Simulation summary

β-GaSe (P63/mmc), sheet, 2 layers
functional: PET-OMAD-S+D3(BJ) (machine-learned potential)
cleavage energy: 0.5 J/m²

Zn2SeTe (P3m1, trigonal)
functional: GGA-PBEsol
average electron effective mass: 0.09 mₑ

Sc3NTe3 (P-62m, hexagonal)
functional: GGA-PBE
density of states within about 0.4 eV of the Fermi energy: 0.155 states/eV per atom

InGaSbAs (P3m1), (11-20) surface, 6.4 Å film
functional: MACE-MPA-0 (machine-learned potential)
specific surface energy: 0.3 J/m²

Ga3AlAs4 (P1, triclinic), V_As⁰ center (site 4 of 4), biaxial ε_∥ = +1% in (001) ({311} in cubic indices), 32 atoms/cell, μ_i from the pure elements
functional: r2SCAN+D4
remark: doubtful: it includes the strain energy of another functional's geometry
formation energy: 4.2 eV

HfSeS (Cm, monoclinic), two-dimensional (2D) nanosheet, 1 monolayer
functional: r2SCAN+D3(BJ)
average nearest-neighbor distance ⟨d_NN⟩: 2.576 Å
thickness t measured between outermost atomic centres: 3.178 Å
lattice parameter a: 6.384 Å
lattice constant b: 11.06 Å

InGaBi2(11-20) slab (P3m1, trigonal), 9.4 Å thin film
functional: PBE+D3
remark: doubtful: it includes the strain energy of another functional's geometry
specific surface energy: 0.4 J/m²

Lu4ScGaAl2O12 (R3, rhombohedral)
functional: HSE
remark: doubtful: it includes the strain energy of another functional's geometry
excess enthalpy over a mechanical mixture of R3 Lu2GaAlO6 and R3 Lu2ScAlO6: 2.776 meV per atom

Ta3V2C5(001) slab (Immm, orthorhombic), 23.0 Å thin film
functional: GGA-PBE
WF: 4.2 eV

rock-salt LiCl (Fm-3m), (110) surface, 16.1 Å film
functional: WC
remark: doubtful: it includes the strain energy of another functional's geometry
specific surface energy: 0.4 J/m²

TaNbC2 (P4/mmm, tetragonal)
functional: optB88-vdW
density of states within about 0.2 eV of the Fermi energy: 0.336 states/eV per atom
Fermi velocity averaged over the Fermi surface: 8.639 10⁵ m/s

TaMoN2(10-10) slab (P-3m1, trigonal), 5.0 Å thin film
functional: GGA-PBE
WF: 4.6 eV

TaMoC2 (P-6m2), Nb substituting for Ta, 25% Nb
functional: rSCAN
density of states within about 0.4 eV of the Fermi energy: 0.481 states/eV per atom

Zn2HgSeTe2 (P3m1, trigonal), Ga_Zn center (next to 3 Se and 1 Te), sublattice concentration 1/8
functional: GGA-PBE
remark: doubtful: the moment doesn't fit the electron count, so bands are partly filled on this k-mesh
net μ_spin per cell: 0.555 μB
largest atomic spin magnetic moment: 0.108 μB

InGa3Al2As6 (P3m1), neutral As vacancy (site 4 of 6), 36-atom cell
functional: GGA-PBE
remark: doubtful
net μ_spin per cell: 0.324 μB
largest atomic spin magnetic moment: 0.020 μB

WC-type MoN (P-6m2), (11-20) surface, 7.2 Å film
functional: PBE+rVV10L
density of states within about 0.2 eV of the Fermi energy: 0.683 states/eV per atom